{"compound": "am-InGaZnO4", "system": "O atom (bonded to 1 In, 1 Ga and 1 Zn; 3.26 Å from the defect) at an O vacancy (charge +2; the missing O was bonded to 2 In and 2 Zn; nearest metals Zn at 2.0 Å, In at 2.2 Å, In at 2.5 Å, Zn at 2.6 Å and Ga at 3.1 Å)", "method": "LAK on r²SCAN geometries", "remark": "such values missed their lab check; a learned potential made the glass; includes a lasting rearrangement of the glass", "¹⁷O QCC (C_Q) [MHz]": 5.53}
{"compound": "α-cristobalite SiO2(101) with 4.9 single silanols per nm²", "system": "surface O atom (bonded to H and Si, and to Al of the adsorbate; donating an H bond to O; 0.1 Å below the adsorbate-free surface's top heavy atom) beside the adsorbed product of the step O-AlMe2* + H → O-AlMe(CH2)* + H2 (earlier: AlMe3 monomer binds at O-H and loses Me as CH4), coverage 0.61 per nm²", "method": "r²SCAN on r²SCAN+rVV10 geometries", "remark": "the product may have lower forms", "ground-state QTAIM charge of O [e]": -1.52, "Bader charge on core-ionised O, counting the hole's positive charge [e]": -0.94}